crystal	space group	case	theory	remark	substitutional energy [eV]
tetragonal Cs2CaCl2I2	I4/mmm	Te-for-I substitution, 1 of 10 replaced	r2SCAN+D3(BJ)	-	2.9
tetragonal Ta2Pt	I4/mcm	Nb-for-Ta substitution, 1 of 16 replaced	PET-OMat-S (machine-learned potential)	-	0.1
TiMoN2	P-3m1	C substituting for N, 1 in 18	GGA-PBEsol	-	2.1
cubic lithium tetracyanoborate	P-43m	Ga-for-B substitution, 1 of 4 replaced	HSE	doubtful: it includes the strain energy of another functional's geometry	1.1
wolframite-type indium vanadate	-	Zr-for-In substitution, 1 of 4 replaced	GGA-PBEsol	-	-5.2
quartz-type germanium dioxide	-	P-for-Ge substitution, 1 of 9 replaced	N12	doubtful: it includes the strain energy of another functional's geometry	0.1
β-silver gallium oxide	-	Pb-for-Ga substitution, 1 of 8 replaced	PET-OMat-S (machine-learned potential)	-	2.9
tetragonal Zr2WGe2	P4/mbm	Ta-for-Zr substitution, 1 of 12 replaced	GGA-PBEsol	-	1.2
monoclinic Ag2Ga2Se3Te	C2	Sn-for-Ga substitution, 1 of 8 replaced	r²SCAN	-	1.4
AlB2-type scandium diboride	-	Zn-for-Sc substitution, 1 of 8 replaced	AM05	doubtful: it includes the strain energy of another functional's geometry	3.3
Co4NiCu	P-6	Pd substituting for Cu, 1 in 6	PET-OMat-S (machine-learned potential)	-	-0.1
tetragonal Fe3Al4	I4/mmm	Zn-for-Fe substitution (9-fold site), 1 of 15 replaced	r²SCAN	doubtful: it includes the strain energy of another functional's geometry	-0.5
trigonal Zr3IrRhAuZn3	P3	Al-for-Zn substitution, 1 of 9 replaced	HSE	-	-0.7
rhombohedral Mn5Al8	-	Ru-for-Al substitution (next to 8 Al and 3 Mn), 1 of 16 replaced	r²SCAN	-	-1.4
NbIr	Pmma	Hf substituting for Nb (site 1 of 2), 1 in 12	LDA	doubtful: it includes the strain energy of another functional's geometry	-0.5
KCd2F5	Immm	O substituting for F (3-fold site), 1 in 20	r²SCAN	-	3.8
triclinic W4Ni3	P1	Nb-for-W substitution (site 2 of 4), 1 of 16 replaced	GGA-PBEsol	-	-0.2
cubic BaW4O12	Im-3m	P-for-O substitution, 1 of 24 replaced	r2SCAN+D3(BJ)	-	6.6
BeCdSi2As4	I-4	Au substituting for Cd, 1 in 4	PET-OMAD-S (machine-learned potential)	-	0.6
double perovskite strontium aluminum tantalate	Fm-3m	As-for-O substitution, 1 of 24 replaced	SOGGA11	-	7.9
tetragonal ScZr4TiSi4	P4/m	Ga-for-Si substitution, 1 of 16 replaced	r²SCAN	-	0.7
cubic Zr6AgIn	Pm-3	Ga-for-In substitution, 1 of 4 replaced	r2SCAN+D3(BJ)-ATM+SOC	-	-0.2
trigonal HfSn2S2Se4	P3m1	Cl-for-S substitution (next to 3 Hf), 1 of 8 replaced	r2SCAN+D3(BJ)	-	0.1
tetragonal AgCu2TiS4	I-42m	Sb-for-S substitution, 1 of 16 replaced	GGA-PBEsol	-	1.3
rhombohedral double perovskite Ba2BiTaO6	-	Sr-for-Ba substitution, 1 of 8 replaced	HSE	doubtful: it includes the strain energy of another functional's geometry	0.1
hexagonal Y4SnN2S	P-6m2	Te-for-S substitution, 1 of 4 replaced	r²SCAN	-	2.7
tetragonal SrPdZnGe2	I-4m2	In-for-Pd substitution, 1 of 5 replaced	WC	doubtful: it includes the strain energy of another functional's geometry	1.2
V3Fe	Pm-3n	Cr substituting for Fe, 1 in 8	HSE	-	0.6
Ni3C	R-3c	Re substituting for Ni, 1 in 24	HSE	-	0.6
monoclinic Y3Cu2Ga7	C2/m	Zn-for-Ga substitution (7-fold site), 1 of 21 replaced	vdW-DF3-opt2	doubtful: it includes the strain energy of another functional's geometry	0.2
tetragonal W2RuNi	P4/mmm	Pd-for-Ni substitution, 1 of 8 replaced	HSE	-	0.0
Ti2MoCo	Fm-3m	Sc substituting for Ti, 1 in 16	PET-OMat-S (machine-learned potential)	-	0.9